Simulation summary

Compound & Symmetry & Case & Theory & Result \\
\hline
CuRu2Ti3 & P4/mmm & (101) face, d_slab = 8.7 Å & DFT-PBEsol & DOS within ~0.2 eV of EF 0.975 states/eV per atom \\
Mo2Zn & - & (10-10) film, about 12 Å thick ({211} on the underlying cubic axes), with Al for the outermost Mo & DFT-r2SCAN & DOS within ~0.2 eV of EF 0.317 states/eV per atom \\
WMnNi2 & I4/mmm & (100) surface, 3.5 Å film & DFT-PBEsol & DOS within ~0.2 eV of EF 1.056 states/eV per atom; spin polarization ratio near the Fermi energy -1.95 %; largest atomic spin magnetic moment 3.478 Bohr magnetons \\
L12 FePd3 & - & (311) face, d_slab = 4.6 Å & AM05 & DOS within ~0.2 eV of EF 0.701 states/eV per atom; largest atomic spin magnetic moment 3.454 Bohr magnetons \\